Simulation summary

Task: estimate the r2SCAN with HSE06 band edges result for the Nb_{Zr} defect in Sr7Zr(BO3)6 (space group R-3, no. 148).
Answer: transition level ε(+1/0) measured from the VBM 3.54 eV, transition level ε(+1/0) measured down from the CBM 2.33 eV, transition level ε(0/-1) measured from the VBM 4.45 eV, transition level ε(0/-1) measured down from the CBM 1.42 eV, transition level ε(-1/-2) measured from the VBM 5.27 eV and transition level ε(-1/-2) measured down from the CBM 0.59 eV

Task: estimate the HSE06 result for the V_{H} defect in KNa2O(OH) (space group I4mm, no. 107).
Answer: transition level ε(+1/0) measured from the VBM 1.00 eV, transition level ε(+1/0) measured down from the CBM 2.85 eV, transition level ε(0/-1) measured from the VBM 1.12 eV and transition level ε(0/-1) measured down from the CBM 2.72 eV

Task: estimate the HSE06 result for the Pd_{Zn} defect in Sr2ZnPdO5 (space group Cmc2_1, no. 36) (remark: further charges may be stable).
Answer: transition level ε(+1/0) measured from the VBM 1.13 eV and transition level ε(+1/0) measured down from the CBM 0.79 eV

Q: What does r2SCAN give for the N_{O}–V_{O} center in rhombohedral perovskite LaAlO3 (remark: N_O–v_O(+5) may not be converged)?
A: The transition level ε(+5/+3) measured from the VBM is 0.04 eV.

Q: What does HSE06 give for the Te_{Bi} defect in BiScTe3 (space group R3m, no. 160)?
A: The transition level ε(+1/0) measured from the VBM is 0.36 eV, the transition level ε(+1/0) measured down from the CBM is 0.92 eV, the transition level ε(0/-1) measured from the VBM is 0.50 eV, the transition level ε(0/-1) measured down from the CBM is 0.79 eV, the transition level ε(-1/-3) measured from the VBM is 0.55 eV and the transition level ε(-1/-3) measured down from the CBM is 0.74 eV.

Q: What does r2SCAN with HSE06 band edges give for Hf on Nb's site in Nb2O2(Se2O5)(SeO3)2 (space group Pc) (site 2a at 0.35 0.49 0.89)?
A: The transition level ε(0/-1) measured from the VBM is 0.82 eV and the transition level ε(0/-1) measured down from the CBM is 2.90 eV.

Q: What does r2SCAN with HSE06 band edges give for interstitial O in Ca2ZrO4 (space group Pbam) (remark: further charges may be stable)?
A: The transition level ε(0/-2) measured from the VBM is 2.25 eV and the transition level ε(0/-2) measured down from the CBM is 3.22 eV.